Relaxed structures from a DFT study of these cases, among others:
- a bilayer of WSiGeN4 (N-Si-N-W-N-Ge-N from the bottom) on WSi2N4 in AbBcBbA BaAcAaB stacking; sites lettered from the bottom, anions in capitals, strained to a common lattice
- a bilayer of WSiGeN4 (N-Si-N-W-N-Ge-N from the bottom) on WSi2N4 in AbBcBbA CbBaBbC stacking; sites lettered from the bottom, anions in capitals, strained to a common lattice
- a bilayer of WSiGeN4 (N-Si-N-W-N-Ge-N from the bottom) on WSi2N4 midway between AbBcBbA BaAcAaB and AbBcBbA CbBaBbC stacking; sites lettered from the bottom, anions in capitals, strained to a common lattice
- a bilayer of WSiGeN4 (N-Si-N-W-N-Ge-N from the bottom) on WSi2N4 in AbBcBbA AcCbCcA stacking; sites lettered from the bottom, anions in capitals, strained to a common lattice
- a bilayer of WSiGeN4 (N-Si-N-W-N-Ge-N from the bottom) on WSi2N4 sliding from AbBcBbA BaAcAaB to AbBcBbA CbBaBbC stacking; sites lettered from the bottom, anions in capitals, strained to a common lattice
- a bilayer of WSiGeN4 (N-Si-N-W-N-Ge-N from the bottom) on WSi2N4 with its upper layer shifted 1/6 of the cell's long diagonal from AbBcBbA AcCbCcA stacking; sites lettered from the bottom, anions in capitals, strained to a common lattice
- a bilayer of WSiGeN4 (N-Si-N-W-N-Ge-N from the bottom) on WSi2N4 with its upper layer shifted 5/12 of the cell's long diagonal from AbBcBbA AcCbCcA stacking; sites lettered from the bottom, anions in capitals, strained to a common lattice
- a bilayer of WSiGeN4 (N-Si-N-W-N-Ge-N from the bottom) on WSi2N4 with its upper layer shifted 7/12 of the cell's long diagonal from AbBcBbA AcCbCcA stacking; sites lettered from the bottom, anions in capitals, strained to a common lattice

They can include metastable forms, forms that only their symmetry keeps from distorting, and reference structures, such as a clean host or a free molecule. Many lattices were held, and may come from another functional.

A free-standing sheet (1 Ge, 8 N, 3 Si and 2 W atoms), relaxed in r2SCAN+rVV10:
14
Lattice="2.5278 -1.4594 0 2.5278 1.4594 0 0 0 32" pbc="T T F"
N 0 0 7.194
Si 1.685 0 7.676
N 1.685 0 9.412
W 3.37 0 10.66
N 1.685 0 11.908
Si 1.685 0 13.643
N 0 0 14.124
N 0 0 17.609
Si 3.37 0 18.09
N 3.37 0 19.825
W 1.685 0 21.073
N 3.37 0 22.317
Ge 3.37 0 24.166
N 0 0 24.807

A free-standing sheet (1 Ge, 8 N, 3 Si and 2 W atoms), relaxed in r2SCAN+rVV10 with the layers' lateral shift held:
14
Lattice="2.5278 -1.4594 0 2.5278 1.4594 0 0 0 32" pbc="T T F"
N 0.011 0 7.325
Si 1.696 0 7.808
N 1.69 0 9.543
W 3.373 0 10.791
N 1.685 0 12.04
Si 1.671 0 13.775
N 5.04 0 14.255
N 0.858 0 17.478
Si 4.227 0 17.958
N 4.213 0 19.694
W 2.526 0 20.941
N 4.209 0 22.185
Ge 4.201 0 24.035
N 0.831 0 24.675

A free-standing sheet (1 Ge, 8 N, 3 Si and 2 W atoms), relaxed in r2SCAN+rVV10:
14
Lattice="2.5278 -1.4594 0 2.5278 1.4594 0 0 0 32" pbc="T T F"
N 0 0 7.5
Si 1.685 0 7.983
N 1.685 0 9.718
W 3.37 0 10.966
N 1.685 0 12.215
Si 1.685 0 13.95
N 0 0 14.427
N 1.685 0 17.306
Si 0 0 17.784
N 0 0 19.519
W 3.37 0 20.766
N 0 0 22.01
Ge 0 0 23.859
N 1.685 0 24.5

A free-standing sheet (1 Ge, 8 N, 3 Si and 2 W atoms), relaxed in r2SCAN+rVV10 with the layers' lateral shift held:
14
Lattice="2.5278 -1.4594 0 2.5278 1.4594 0 0 0 32" pbc="T T F"
N 5.047 0 7.458
Si 1.677 0 7.94
N 1.681 0 9.676
W 3.368 0 10.924
N 1.685 0 12.172
Si 1.696 0 13.907
N 0.012 0 14.386
N 2.095 0 17.347
Si 0.41 0 17.826
N 0.421 0 19.561
W 3.794 0 20.809
N 0.424 0 22.052
Ge 0.43 0 23.902
N 2.116 0 24.542

A free-standing sheet (1 Ge, 8 N, 3 Si and 2 W atoms), relaxed in r2SCAN+rVV10 with the layers' lateral shift held:
14
Lattice="2.5278 -1.4594 0 2.5278 1.4594 0 0 0 32" pbc="T T F"
N 5.05 0 7.388
Si 1.68 0 7.871
N 1.683 0 9.606
W 3.369 0 10.855
N 1.685 0 12.103
Si 1.692 0 13.838
N 0.007 0 14.319
N 2.52 0 17.414
Si 0.835 0 17.895
N 0.843 0 19.63
W 4.214 0 20.878
N 0.845 0 22.122
Ge 0.848 0 23.971
N 2.534 0 24.612

A free-standing sheet (1 Ge, 8 N, 3 Si and 2 W atoms), relaxed in r2SCAN+rVV10 with the layers' lateral shift held:
14
Lattice="2.5278 -1.4594 0 2.5278 1.4594 0 0 0 32" pbc="T T F"
N 5.055 0 7.37
Si 1.684 0 7.853
N 1.685 0 9.588
W 3.37 0 10.836
N 1.685 0 12.085
Si 1.687 0 13.82
N 0.001 0 14.301
N 2.948 0 17.432
Si 1.262 0 17.913
N 1.264 0 19.649
W 4.635 0 20.896
N 1.264 0 22.14
Ge 1.265 0 23.989
N 2.95 0 24.63

A free-standing sheet (1 Ge, 8 N, 3 Si and 2 W atoms), relaxed in r2SCAN+rVV10:
14
Lattice="2.5278 -1.4594 0 2.5278 1.4594 0 0 0 32" pbc="T T F"
N 0 0 7.372
Si 1.685 0 7.854
N 1.685 0 9.59
W 3.37 0 10.838
N 1.685 0 12.086
Si 1.685 0 13.822
N 0 0 14.303
N 3.37 0 17.43
Si 1.685 0 17.911
N 1.685 0 19.647
W 0 0 20.894
N 1.685 0 22.138
Ge 1.685 0 23.988
N 3.37 0 24.628

A free-standing sheet (1 Ge, 8 N, 3 Si and 2 W atoms), relaxed in r2SCAN+rVV10 with the layers' lateral shift held:
14
Lattice="2.5278 -1.4594 0 2.5278 1.4594 0 0 0 32" pbc="T T F"
N 5.05 0 7.288
Si 1.68 0 7.77
N 1.683 0 9.506
W 3.369 0 10.754
N 1.685 0 12.002
Si 1.692 0 13.738
N 0.008 0 14.218
N 4.205 0 17.515
Si 2.521 0 17.996
N 2.527 0 19.731
W 0.844 0 20.979
N 2.53 0 22.222
Ge 2.534 0 24.072
N 4.219 0 24.713

A free-standing sheet (1 Ge, 8 N, 3 Si and 2 W atoms), relaxed in rev-vdW-DF2:
14
Lattice="2.5399 -1.4664 0 2.5399 1.4664 0 0 0 32" pbc="T T F"
N 0 0 7.157
Si 1.693 0 7.646
N 1.693 0 9.392
W 3.386 0 10.64
N 1.693 0 11.889
Si 1.693 0 13.635
N 0 0 14.122
N 0 0 17.599
Si 3.386 0 18.087
N 3.386 0 19.833
W 1.693 0 21.081
N 3.386 0 22.325
Ge 3.386 0 24.188
N 0 0 24.842

A free-standing sheet (1 Ge, 8 N, 3 Si and 2 W atoms), relaxed in rev-vdW-DF2 with the layers' lateral shift held:
14
Lattice="2.5399 -1.4664 0 2.5399 1.4664 0 0 0 32" pbc="T T F"
N 0.011 0 7.283
Si 1.704 0 7.771
N 1.698 0 9.517
W 3.389 0 10.766
N 1.693 0 12.014
Si 1.68 0 13.76
N 5.064 0 14.247
N 0.863 0 17.474
Si 4.248 0 17.961
N 4.234 0 19.707
W 2.538 0 20.955
N 4.23 0 22.199
Ge 4.219 0 24.062
N 0.833 0 24.717

A free-standing sheet (1 Ge, 8 N, 3 Si and 2 W atoms), relaxed in rev-vdW-DF2:
14
Lattice="2.5399 -1.4664 0 2.5399 1.4664 0 0 0 32" pbc="T T F"
N 0 0 7.462
Si 1.693 0 7.95
N 1.693 0 9.696
W 3.386 0 10.945
N 1.693 0 12.193
Si 1.693 0 13.939
N 0 0 14.424
N 1.693 0 17.298
Si 0 0 17.782
N 0 0 19.528
W 3.386 0 20.777
N 0 0 22.02
Ge 0 0 23.883
N 1.693 0 24.538

A free-standing sheet (1 Ge, 8 N, 3 Si and 2 W atoms), relaxed in rev-vdW-DF2 with the layers' lateral shift held:
14
Lattice="2.5399 -1.4664 0 2.5399 1.4664 0 0 0 32" pbc="T T F"
N 5.071 0 7.419
Si 1.685 0 7.907
N 1.689 0 9.653
W 3.384 0 10.901
N 1.693 0 12.15
Si 1.705 0 13.896
N 0.012 0 14.381
N 2.103 0 17.34
Si 0.411 0 17.826
N 0.423 0 19.572
W 3.811 0 20.82
N 0.426 0 22.064
Ge 0.435 0 23.927
N 2.128 0 24.581

A free-standing sheet (1 Ge, 8 N, 3 Si and 2 W atoms), relaxed in rev-vdW-DF2 with the layers' lateral shift held:
14
Lattice="2.5399 -1.4664 0 2.5399 1.4664 0 0 0 32" pbc="T T F"
N 5.074 0 7.349
Si 1.688 0 7.837
N 1.691 0 9.584
W 3.385 0 10.832
N 1.693 0 12.081
Si 1.701 0 13.827
N 0.008 0 14.314
N 2.531 0 17.408
Si 0.838 0 17.895
N 0.846 0 19.641
W 4.234 0 20.889
N 0.849 0 22.133
Ge 0.854 0 23.996
N 2.547 0 24.651

A free-standing sheet (1 Ge, 8 N, 3 Si and 2 W atoms), relaxed in rev-vdW-DF2 with the layers' lateral shift held:
14
Lattice="2.5399 -1.4664 0 2.5399 1.4664 0 0 0 32" pbc="T T F"
N 5.079 0 7.327
Si 1.692 0 7.815
N 1.693 0 9.561
W 3.386 0 10.81
N 1.693 0 12.058
Si 1.695 0 13.804
N 0.001 0 14.292
N 2.962 0 17.429
Si 1.268 0 17.917
N 1.27 0 19.663
W 4.657 0 20.911
N 1.27 0 22.155
Ge 1.271 0 24.018
N 2.964 0 24.673

A free-standing sheet (1 Ge, 8 N, 3 Si and 2 W atoms), relaxed in rev-vdW-DF2:
14
Lattice="2.5399 -1.4664 0 2.5399 1.4664 0 0 0 32" pbc="T T F"
N 0 0 7.331
Si 1.693 0 7.819
N 1.693 0 9.565
W 3.386 0 10.814
N 1.693 0 12.062
Si 1.693 0 13.808
N 0 0 14.296
N 3.386 0 17.425
Si 1.693 0 17.914
N 1.693 0 19.66
W 0 0 20.908
N 1.693 0 22.151
Ge 1.693 0 24.015
N 3.386 0 24.669

A free-standing sheet (1 Ge, 8 N, 3 Si and 2 W atoms), relaxed in rev-vdW-DF2 with the layers' lateral shift held:
14
Lattice="2.5399 -1.4664 0 2.5399 1.4664 0 0 0 32" pbc="T T F"
N 5.074 0 7.248
Si 1.688 0 7.736
N 1.691 0 9.483
W 3.385 0 10.731
N 1.693 0 11.98
Si 1.7 0 13.726
N 0.008 0 14.213
N 4.225 0 17.508
Si 2.533 0 17.996
N 2.539 0 19.742
W 0.847 0 20.99
N 2.541 0 22.234
Ge 2.547 0 24.097
N 4.24 0 24.751

A free-standing sheet (4 N, 2 Si and 1 W atoms), relaxed in optB86b-vdW:
7
Lattice="2.539 -1.4659 0 2.539 1.4659 0 0 0 21" pbc="T T F"
N 0 0 7.014
Si 1.693 0 7.505
N 1.693 0 9.251
W 3.385 0 10.5
N 1.693 0 11.749
Si 1.693 0 13.495
N 0 0 13.986

A free-standing sheet (1 Ge, 4 N, 1 Si and 1 W atoms), relaxed in optB86b-vdW:
7
Lattice="2.539 -1.4659 0 2.539 1.4659 0 0 0 22" pbc="T T F"
N 0 0 7.378
Si 1.693 0 7.869
N 1.693 0 9.616
W 3.385 0 10.864
N 1.693 0 12.108
Ge 1.693 0 13.97
N 0 0 14.626

A free-standing sheet (1 Ge, 8 N, 3 Si and 2 W atoms), relaxed in optB86b-vdW:
14
Lattice="2.539 -1.4659 0 2.539 1.4659 0 0 0 32" pbc="T T F"
N 0 0 7.159
Si 1.693 0 7.649
N 1.693 0 9.396
W 3.385 0 10.645
N 1.693 0 11.894
Si 1.693 0 13.64
N 0 0 14.131
N 0 0 17.594
Si 3.385 0 18.084
N 3.385 0 19.831
W 1.693 0 21.079
N 3.385 0 22.324
Ge 3.385 0 24.185
N 0 0 24.841

A free-standing sheet (1 Ge, 8 N, 3 Si and 2 W atoms), relaxed in optB86b-vdW with the layers' lateral shift held:
14
Lattice="2.539 -1.4659 0 2.539 1.4659 0 0 0 32" pbc="T T F"
N 0.011 0 7.283
Si 1.704 0 7.774
N 1.698 0 9.521
W 3.388 0 10.769
N 1.693 0 12.018
Si 1.679 0 13.765
N 5.062 0 14.255
N 0.864 0 17.47
Si 4.247 0 17.96
N 4.233 0 19.706
W 2.537 0 20.955
N 4.228 0 22.199
Ge 4.217 0 24.061
N 0.832 0 24.716

A free-standing sheet (1 Ge, 8 N, 3 Si and 2 W atoms), relaxed in optB86b-vdW:
14
Lattice="2.539 -1.4659 0 2.539 1.4659 0 0 0 32" pbc="T T F"
N 0 0 7.46
Si 1.693 0 7.951
N 1.693 0 9.698
W 3.385 0 10.946
N 1.693 0 12.195
Si 1.693 0 13.942
N 0 0 14.429
N 1.693 0 17.296
Si 0 0 17.783
N 0 0 19.529
W 3.385 0 20.778
N 0 0 22.022
Ge 0 0 23.884
N 1.693 0 24.539

A free-standing sheet (1 Ge, 8 N, 3 Si and 2 W atoms), relaxed in optB86b-vdW with the layers' lateral shift held:
14
Lattice="2.539 -1.4659 0 2.539 1.4659 0 0 0 32" pbc="T T F"
N 5.069 0 7.417
Si 1.684 0 7.908
N 1.689 0 9.654
W 3.383 0 10.903
N 1.692 0 12.152
Si 1.704 0 13.898
N 0.013 0 14.387
N 2.102 0 17.338
Si 0.41 0 17.826
N 0.422 0 19.573
W 3.81 0 20.821
N 0.426 0 22.065
Ge 0.435 0 23.927
N 2.127 0 24.583

A free-standing sheet (1 Ge, 8 N, 3 Si and 2 W atoms), relaxed in optB86b-vdW with the layers' lateral shift held:
14
Lattice="2.539 -1.4659 0 2.539 1.4659 0 0 0 32" pbc="T T F"
N 5.072 0 7.348
Si 1.687 0 7.839
N 1.69 0 9.585
W 3.384 0 10.834
N 1.692 0 12.083
Si 1.7 0 13.83
N 0.008 0 14.32
N 2.53 0 17.405
Si 0.838 0 17.895
N 0.846 0 19.641
W 4.233 0 20.89
N 0.848 0 22.134
Ge 0.853 0 23.996
N 2.546 0 24.652

A free-standing sheet (1 Ge, 8 N, 3 Si and 2 W atoms), relaxed in optB86b-vdW with the layers' lateral shift held:
14
Lattice="2.539 -1.4659 0 2.539 1.4659 0 0 0 32" pbc="T T F"
N 5.077 0 7.327
Si 1.692 0 7.818
N 1.692 0 9.565
W 3.385 0 10.813
N 1.692 0 12.062
Si 1.694 0 13.809
N 0.001 0 14.3
N 2.961 0 17.425
Si 1.268 0 17.916
N 1.27 0 19.662
W 4.655 0 20.911
N 1.27 0 22.155
Ge 1.271 0 24.017
N 2.963 0 24.672

A free-standing sheet (1 Ge, 8 N, 3 Si and 2 W atoms), relaxed in optB86b-vdW:
14
Lattice="2.539 -1.4659 0 2.539 1.4659 0 0 0 32" pbc="T T F"
N 0 0 7.331
Si 1.693 0 7.821
N 1.693 0 9.568
W 3.385 0 10.817
N 1.693 0 12.066
Si 1.693 0 13.812
N 0 0 14.303
N 3.385 0 17.421
Si 1.693 0 17.913
N 1.693 0 19.659
W 0 0 20.907
N 1.693 0 22.151
Ge 1.693 0 24.013
N 3.385 0 24.669

A free-standing sheet (1 Ge, 8 N, 3 Si and 2 W atoms), relaxed in optB86b-vdW with the layers' lateral shift held:
14
Lattice="2.539 -1.4659 0 2.539 1.4659 0 0 0 32" pbc="T T F"
N 5.072 0 7.249
Si 1.687 0 7.739
N 1.69 0 9.486
W 3.384 0 10.735
N 1.693 0 11.984
Si 1.699 0 13.73
N 0.008 0 14.221
N 4.223 0 17.504
Si 2.532 0 17.995
N 2.538 0 19.741
W 0.847 0 20.989
N 2.541 0 22.234
Ge 2.546 0 24.095
N 4.239 0 24.751

A free-standing sheet (1 Ge, 8 N, 3 Si and 2 W atoms), relaxed in LDA:
14
Lattice="2.5182 -1.4539 0 2.5182 1.4539 0 0 0 32" pbc="T T F"
N 0 0 7.158
Si 1.679 0 7.639
N 1.679 0 9.372
W 3.358 0 10.607
N 1.679 0 11.842
Si 1.679 0 13.575
N 0 0 14.056
N 0 0 17.683
Si 3.358 0 18.163
N 3.358 0 19.897
W 1.679 0 21.131
N 3.358 0 22.362
Ge 3.358 0 24.206
N 0 0 24.842

A free-standing sheet (1 Ge, 8 N, 3 Si and 2 W atoms), relaxed in LDA with the layers' lateral shift held:
14
Lattice="2.5182 -1.4539 0 2.5182 1.4539 0 0 0 32" pbc="T T F"
N 0.008 0 7.328
Si 1.687 0 7.809
N 1.682 0 9.543
W 3.36 0 10.777
N 1.679 0 12.012
Si 1.669 0 13.745
N 5.025 0 14.225
N 0.852 0 17.513
Si 4.208 0 17.993
N 4.198 0 19.727
W 2.517 0 20.961
N 4.194 0 22.192
Ge 4.187 0 24.036
N 0.829 0 24.672

A free-standing sheet (1 Ge, 8 N, 3 Si and 2 W atoms), relaxed in LDA:
14
Lattice="2.5182 -1.4539 0 2.5182 1.4539 0 0 0 32" pbc="T T F"
N 0 0 7.561
Si 1.679 0 8.042
N 1.679 0 9.776
W 3.358 0 11.01
N 1.679 0 12.245
Si 1.679 0 13.979
N 0 0 14.455
N 1.679 0 17.283
Si 0 0 17.76
N 0 0 19.494
W 3.358 0 20.728
N 0 0 21.958
Ge 0 0 23.802
N 1.679 0 24.439

A free-standing sheet (1 Ge, 8 N, 3 Si and 2 W atoms), relaxed in LDA with the layers' lateral shift held:
14
Lattice="2.5182 -1.4539 0 2.5182 1.4539 0 0 0 32" pbc="T T F"
N 5.028 0 7.506
Si 1.67 0 7.987
N 1.675 0 9.721
W 3.355 0 10.955
N 1.678 0 12.19
Si 1.691 0 13.924
N 0.013 0 14.402
N 2.085 0 17.337
Si 0.407 0 17.815
N 0.419 0 19.549
W 3.779 0 20.783
N 0.423 0 22.013
Ge 0.431 0 23.857
N 2.11 0 24.494

A free-standing sheet (1 Ge, 8 N, 3 Si and 2 W atoms), relaxed in LDA with the layers' lateral shift held:
14
Lattice="2.5182 -1.4539 0 2.5182 1.4539 0 0 0 32" pbc="T T F"
N 5.031 0 7.416
Si 1.673 0 7.897
N 1.676 0 9.63
W 3.356 0 10.865
N 1.679 0 12.099
Si 1.686 0 13.833
N 0.008 0 14.313
N 2.51 0 17.426
Si 0.831 0 17.906
N 0.839 0 19.639
W 4.198 0 20.873
N 0.841 0 22.104
Ge 0.847 0 23.948
N 2.525 0 24.585

A free-standing sheet (1 Ge, 8 N, 3 Si and 2 W atoms), relaxed in LDA with the layers' lateral shift held:
14
Lattice="2.5182 -1.4539 0 2.5182 1.4539 0 0 0 32" pbc="T T F"
N 5.035 0 7.375
Si 1.678 0 7.856
N 1.678 0 9.59
W 3.357 0 10.824
N 1.679 0 12.059
Si 1.681 0 13.792
N 0.002 0 14.273
N 2.936 0 17.465
Si 1.257 0 17.946
N 1.259 0 19.68
W 4.617 0 20.914
N 1.26 0 22.144
Ge 1.261 0 23.988
N 2.939 0 24.625

A free-standing sheet (1 Ge, 8 N, 3 Si and 2 W atoms), relaxed in LDA:
14
Lattice="2.5182 -1.4539 0 2.5182 1.4539 0 0 0 32" pbc="T T F"
N 0 0 7.376
Si 1.679 0 7.857
N 1.679 0 9.591
W 3.358 0 10.825
N 1.679 0 12.06
Si 1.679 0 13.793
N 0 0 14.274
N 3.358 0 17.464
Si 1.679 0 17.945
N 1.679 0 19.679
W 0 0 20.913
N 1.679 0 22.143
Ge 1.679 0 23.987
N 3.358 0 24.624

A free-standing sheet (1 Ge, 8 N, 3 Si and 2 W atoms), relaxed in LDA with the layers' lateral shift held:
14
Lattice="2.5182 -1.4539 0 2.5182 1.4539 0 0 0 32" pbc="T T F"
N 5.033 0 7.278
Si 1.675 0 7.76
N 1.677 0 9.493
W 3.357 0 10.728
N 1.679 0 11.962
Si 1.683 0 13.696
N 0.005 0 14.176
N 4.192 0 17.562
Si 2.514 0 18.043
N 2.518 0 19.777
W 0.84 0 21.01
N 2.519 0 22.241
Ge 2.523 0 24.085
N 4.201 0 24.722

A free-standing sheet (1 Ge, 8 N, 3 Si and 2 W atoms), relaxed in r2SCAN+rVV10 with the layers' lateral shift held:
14
Lattice="2.5278 -1.4594 0 2.5278 1.4594 0 0 0 32" pbc="T T F"
N 2.523 1.451 7.367
Si 1.681 -0.008 7.849
N 1.683 -0.004 9.585
W 3.369 -0.002 10.833
N 1.685 0 12.082
Si 1.691 0.011 13.817
N 2.534 -1.447 14.297
N 2.522 0.353 17.436
Si 0.837 0.354 17.916
N 0.843 0.365 19.651
W 4.214 0.367 20.899
N 0.844 0.368 22.143
Ge 0.847 0.374 23.992
N 2.532 0.374 24.633
